DFT results

r2SCAN run on orthorhombic In4P3Bi in Amm2, lattice parameters set to In4As3Bi values (remark: without LO-TO splitting) finished: top optical phonon = 275 cm-1
EAM (force field) run on ZrFe4Au in F-43m finished: volume = 13 Å³/atom